First-principles data

Task: estimate the r2SCAN molecular dynamics result for the recoil ejection of HfF from the surface of amorphous HfO2 with 6.7 OH per nm², then with OH replaced by F at 6.7 per nm² (single trajectory, 16.91 eV kick to the whole HfF group along the outward normal (2 Hf-O and 3 Hf-F surface bonds, Hf 1.90 Å below the topmost atom), 1.19 nm² cell at 0 K, fragment taken as the kicked atoms with the ligands they carried, less any lost on the way) (remark: a learned potential made the glass).
Answer: vertical rise of the escaping fragment at 173.86 fs 3.53 angstrom and vertical rise of the escaping fragment at 222.71 fs 4.00 angstrom